PBEsol gives the neutral Zn$_\text{i}$ defect in ZnHg$_{3}$S$_{4}$ (No. 215) (supercell size: 32 atoms, reference: pure elements) a formation energy of 0.81 eV.
r2SCAN predicts that AcCsS$_{2}$ (No. 166) has an enthalpy of formation of -2.20 eV/atom.
PET-OMat-S (machine-learned potential) predicts that a neutral Ge interstitial in NaGeBiTe3 (P3m1) (24-atom cell, from the pure elements) has a formation energy of 2.00 eV.
HSE06 predicts that SrPdAl3 (I4mm) (remark: doubtful: it includes the strain energy of another functional's geometry) has an enthalpy of formation of -0.59 eV/atom.
In the lab, bulk ZnTe (zincblende, F-43m) shows a band gap of 2.3 eV. HSE06@PBE predicts that the (110) surface of ZnTe (F-43m) (17.1 Å film) has a theoretical band-gap energy of 2.36 eV.
PBEsol gives the neutral V$_\text{P}$ defect (site 1 of 5) in Al$_{6}$In$_{2}$P$_{5}$As$_{3}$ (No. 156) (48-atom supercell) (remark: doubtful) a net μ$_{spin}$ per cell of 0.250 Bohr magnetons and a largest single-site spin moment (m$_{max}$) of 0.023 Bohr magnetons.
HSE06 predicts that ReNb$_{2}$TaS$_{8}$ (No. 44) has a density of states within about 0.4 eV of the Fermi energy of 0.330 states/eV per atom.
As measured, undoped ZnSiP2 (chalcopyrite, I-42d) has a band gap of 2.1 eV. WC gives the Mn$_\text{Si}$ defect in chalcopyrite zinc silicon diphosphide (1 out of 10) (remark: doubtful) a theoretical widest gap in the density of states around E$_{F}$ of 0.257 eV.
r2SCAN predicts that a (100)-oriented surface of Pd$_{2}$CeSi$_{2}$ (No. 139) (6.2 Å thick film) has a density of states within about 0.2 eV of the Fermi energy of 0.778 states/eV per atom, a spin polarisation of the electronic states near the Fermi level of 16.79 % and a largest single-site spin moment (m$_{max}$) of 1.051 Bohr magnetons.
PBEsol gives Pd$_{2}$CoFeAs$_{2}$ (No. 115) a S-wave velocity of the polycrystalline material of 2.126 km/s and an elastic-constant Debye temperature T$_{D}$ of 300.6 K.
HSE03 gives the As$_\text{Si}$ defect in LaMg$_{2}$Si$_{2}$ (No. 139) (10% As substitution) a density of states within about 0.4 eV of the Fermi energy of 0.357 states/eV per atom.
PET-OMat-S (machine-learned potential) predicts that I substituting for Se (site 2 of 4) in KAsSe2 (Cc) (1 in 16) has a substitution energy E$_{sub}$ of 0.41 eV.
r²SCAN+rVV10 predicts that a (11-20)-oriented surface of rubidium nickel tribromide (No. 194) (14.5 Å thick film) (remark: not the ground state) has a total magnetic moment per atom of 0.40 μB per atom.
r2SCAN predicts that the neutral Sn$_\text{Au}$ defect in SnAu$_{2}$Ti (No. 123) (32-atom supercell) has a density of states within about 0.4 eV of the Fermi energy of 0.600 states/eV per atom.
HSE06 predicts that the (010) surface of CuHg2InSe4 (Cm) (10.5 Å film) has a theoretical band-gap energy of 1.22 eV.
r2SCAN gives Zn$_{3}$Zr$_{2}$ (No. 43) a theoretical band-gap energy of 0.00 eV.